Calculated properties

- Nb10Si7 (P-31m), Ga substituting for Si (6-fold site), 1 in 14: r²SCAN+SOC substitutional energy 0.84 eV
- ZrGeO$_4$(010) surface (P2$_1$/c), 4.7 Å thick film: DFT-HSE06 IP 8.61 eV
- Ru5GeSi4 (P4/mmm), (110) surface, 8.3 Å film: DFT-HSE06 electronic DOS in a window of about ±0.2 eV centered on the Fermi energy 0.226 states/eV per atom
- Mo9NiSi6 (C2), neutral Mo vacancy (6-fold site), 32-atom cell, from the pure elements: DFT-PBEsol E$_f$ 0.67 eV
- epsilon-TaN (P$\bar{6}$2m): r²SCAN-L electronic DOS in a window of about ±0.4 eV centered on the Fermi energy 0.103 states/eV per atom
- Cu$_3$AuAg$_2$Zn$_8$ (Pm): DFT-r2SCAN mass density 8.934 g/cm^3, average nearest-neighbor distance 2.485 Å, a-axis length 7.121 Å, cell parameter along the b axis 4.242 Å, c 7.367 Å, β (conventional cell) 109.8 degrees
- Y$_2$NiZnO$_6$(11$\bar{2}$0) surface (R$\bar{3}$), 10.9 Å thick film: HISS E$_{vac}$ − E$_{CBM}$ 5.26 eV
- Sr3TaTi2O9 (P-3m1), neutral Sr-on-Ti antisite, 45-atom cell, from the pure elements: DFT-HSE06 (remark: doubtful: it includes the strain energy of another functional's geometry) E$_f$ 3.14 eV
- ordered Ga$_{0.75}$Al$_{0.25}$As (Fmm2): DFT-PBEsol volume 22.7 Å^3/atom
- MoCo2Pt (I-4m2): MACE-MPA-0 (machine-learned potential) formation energy from the elements -0.10 eV/atom
- Pt$_5$Cu(110) surface (C2/m), 10.7 Å thick film: HSE12s electronic DOS in a window of about ±0.2 eV centered on the Fermi energy 0.670 states/eV per atom
- Ni$_3$Cu$_7$ (C2/m): DFT-PBEsol electronic DOS in a window of about ±0.2 eV centered on the Fermi energy 0.622 states/eV per atom